rev-vdW-DF2 gives the reaction Al(CH3CH(CH2)CH3)2(Cp)* → Al(CH3CH(CH2)CH3)(Cp)* + CH3CH(CH2)CH3* on Al-terminated Al3Ti(110) (remark: this method puts whole depositions too far uphill) a ΔE of reaction with adsorbates at infinite separation of -0.75 eV.
rev-vdW-DF2 predicts that ML WS₂ atop polar ML CuGaP₂Se₆ ((2×2)/(1×1) heterostructure, polar layer lattice-matched by strain and polarized away from the WS₂ on its Cu-free face) (remark: not checked against measurements) has a valence band offset (WS₂ VBM minus polar-layer VBM) of -0.052 eV, an energy of the highest WS₂ valence state with respect to the vacuum underneath the polar layer of -5.594 eV, a CBM of WS₂ relative to the CBM of the polar layer of 0.959 eV and a vacuum-aligned CBM of WS₂ (vacuum reference below the polar layer) of -3.705 eV.
PBE0-D3(BJ)//ωB97X-D3(BJ) gives the gas-phase dissociative electron attachment e⁻ + AlMe3(NMe3) → AlMe2(NMe3)⁻ + CH3 (remark: not checked against measurements) a reaction threshold energy from thermochemistry at 0 K of 3.48 eV.
DFT-HSE06 gives the (Al_{Ga}–Nᵢ) defect complex in wurtzite GaN (charge 0, spin 1/2, about C1 symmetry, nucleus: Ga with 4 N at 1.86 to 1.93 Å, 1.86 Å from the atom with the most spin) (remark: the isotropic part lacks core polarization) an isotropic hyperfine parameter a(⁶⁹Ga) of -78.3 MHz and an anisotropic part (A∥ − a_iso)/2 of the ⁶⁹Ga hyperfine interaction of 2.36 MHz.